Simulation summary

When Al2SbAs (space group Pmc21) (1 + 1 superlattice) is calculated with PBE+D3(BJ), the harmonic average of the effective mass of holes over crystal directions is 0.252 m_0. When a sheet of Sb2Se2Te (two monolayers stacked with a 180° twist, selenium above tellurium) is calculated with PBE+D3(BJ) (remark: doubtful), the ionisation energy is 4.5 eV.